{"formula": "tetragonal lithium tetrahydridoberyllate", "sg": "I-42d, tetragonal", "xc": "r2SCAN", "enthalpy of formation [eV atom⁻¹]": -0.34}
{"formula": "orthorhombic Cs2Co3Se4", "sg": "Ibam, orthorhombic", "xc": "r2SCAN", "magnetic moment per atom [Bohr magnetons per atom]": 0.00}
{"formula": "AgScSe2", "sg": "I41md", "xc": "r2SCAN+rVV10", "enthalpy of formation [eV atom⁻¹]": -1.22}
{"formula": "KNaThF6", "sg": "P-3", "observed": "density 4.987 g/cm³ (X-ray density, X-ray diffraction)", "xc": "r2SCAN", "D_calc [g/cc]": 5.03, "formation energy ΔE_cp relative to the most competing phases [meV per atom]": -7, "energy of cohesion [eV atom⁻¹]": 5.33}
{"formula": "tetragonal RbPb2F5", "sg": "I4/mcm, tetragonal", "xc": "r2SCAN+rVV10", "magnetic moment per atom [Bohr magnetons per atom]": 0.00}
{"formula": "tetragonal CaMn2P2", "sg": "I4/mmm, tetragonal", "xc": "r2SCAN", "D_calc [g/cc]": 3.85, "energy of cohesion [eV atom⁻¹]": 3.98}
{"formula": "rhombohedral AgCoF3", "sg": "R-3c, rhombohedral", "case": "start: r²SCAN", "xc": "spin-polarised G0W0@r2SCAN", "energy of the lowest unoccupied d state above the CBM (G0W0 from r2SCAN) [eV]": 2.28}
{"formula": "tetragonal FrFeCoAs2", "sg": "P4/nmm, tetragonal", "xc": "r2SCAN", "magnetic moment per atom [Bohr magnetons per atom]": 0.00}
{"formula": "orthorhombic PaPtGa", "sg": "Pnma, orthorhombic", "xc": "r2SCAN", "remark": "the magnetic order is undecided", "magnetic moment per atom [Bohr magnetons per atom]": 0.00}
{"formula": "trigonal ZrGe2O6", "sg": "P-31m, trigonal", "xc": "PBE", "theoretical energy gap [eV]": 3.44}
{"formula": "trigonal YCrTeO6", "sg": "P-31c, trigonal", "xc": "r2SCAN+U", "mean atomic volume [Å^3/atom]": 12.3}
{"formula": "trigonal Sr8NiN", "sg": "P-3m1, trigonal", "xc": "r2SCAN", "mean atomic volume [Å^3/atom]": 41.8}
{"formula": "orthorhombic aluminium orthoborate", "sg": "Pbca, orthorhombic", "xc": "the Bethe-Salpeter equation (on r2SCAN's bands)", "BSE binding energy of the lowest singlet exciton [eV]": 0.684, "energy separation from S_1 to the first bright excitonic state [meV]": 474, "energy difference ΔE between the first non-dark singlet state and the lowest singlet state [meV]": 45, "singlet–triplet exchange splitting of the lowest exciton [meV]": 75.0}
{"formula": "monoclinic HfNbSCl7", "sg": "C2, monoclinic", "xc": "r2SCAN+rVV10", "D_calc [g/cc]": 3.28, "formation energy ΔE_cp relative to the most competing phases [meV per atom]": 47, "energy of cohesion [eV atom⁻¹]": 4.34}
{"formula": "PdSiBr7", "sg": "P-1", "xc": "r2SCAN+rVV10", "mean atomic volume [Å^3/atom]": 31.6}
{"formula": "trigonal silver bismuth ditelluride", "sg": "P3m1, trigonal", "case": "no spin", "xc": "r2SCAN+rVV10", "bulk elastic modulus [GPa]": 49}
{"formula": "monoclinic Li2NiTiO4", "sg": "P2/m, monoclinic", "xc": "r2SCAN+U", "enthalpy of formation [eV atom⁻¹]": -2.43}
{"formula": "orthorhombic In2IBr", "sg": "Amm2, orthorhombic", "xc": "HSEsol", "magnetic moment per atom [Bohr magnetons per atom]": 0.00}
{"formula": "Mg3ZrAu4", "sg": "Im-3m", "xc": "r2SCAN", "mean atomic volume [Å^3/atom]": 18.3}
{"formula": "cubic titanium monohydride", "sg": "Fm-3m, cubic", "xc": "r2SCAN", "D_calc [g/cc]": 4.46, "energy of cohesion [eV atom⁻¹]": 3.87, "N(E_F) [per eV per atom]": 0.777}
{"formula": "trigonal SrZn2N2", "sg": "P-3m1, trigonal", "xc": "r2SCAN", "D_calc [g/cc]": 6.10, "formation energy ΔE_cp relative to the most competing phases [meV per atom]": -28, "energy of cohesion [eV atom⁻¹]": 3.29}
{"formula": "RbPtAuSe2", "sg": "Cmcm", "xc": "r2SCAN+rVV10", "shear modulus of elasticity [GPa]": 13, "Young's modulus [GPa]": 34}
{"formula": "monoclinic TlCdSbTe3", "sg": "Cc, monoclinic", "xc": "r2SCAN with spin-orbit coupling", "spin splitting at the top of the valence band with the r2SCAN meta-GGA [meV]": 39, "r2SCAN spin splitting at the conduction band minimum [meV]": 40, "Rashba parameter at the conduction band minimum (r2SCAN) [eV Å]": 0.50, "single-axis share of the spin texture at the conduction band minimum in r²SCAN [%]": 88, "overall proportion of CBM spin polarization along one axis from r2SCAN [%]": 54}
{"formula": "cubic KSrGdWO6", "sg": "F-43m, cubic", "xc": "r2SCAN", "mean atomic volume [Å^3/atom]": 14.5}